With HSEsol+SOC, we obtain for CoNi₂Sn₄ (space group C2/m) a theoretical electronic band gap of 0.00 eV.
Calculations on Zn3AsPO8 (space group P1) with PBEsol+U yield an effective mass of electrons of 0.38 m₀.
Calculations on CsI₂F (space group P4/mmm) with r2SCAN+rVV10 yield a hole effective mass (harmonic mean over directions) of 1.209 m₀.
Calculations on the (100) surface of Cs2RhF4Cl2 (space group I4/mmm) (10.4 Å film) with r²SCAN yield an electron affinity χ of 6.28 eV.
Calculations on La₅As₄S(110) surface (space group I4/mmm) (9.1 Å film) with r²SCAN yield a workfunction of 2.97 eV.
Calculations on Ba₂AuSi (space group R3m) with PET-MAD-S 1.6 (machine-learned potential) yield a Voigt–Reuss–Hill shear modulus of 10.79 GPa, a Hill-averaged Young's modulus of 26.86 GPa, a C11 of 51.01 GPa, a C12 of 6.45 GPa, a C13 of 3.71 GPa and a C33 of 32.44 GPa.
Calculations on a neutral Zr-on-Ti antisite in a sheet of ZrTi3Se8 (36-atom cell) with SCAN+rVV10 yield a theoretical HOMO-LUMO gap of 0.038 eV.
Calculations on Mo₈IrRuPt₄Ni₂ (space group Imm2) with PET-OMat-S (machine-learned potential) yield an atomic volume of 14.8 Å³ per atom.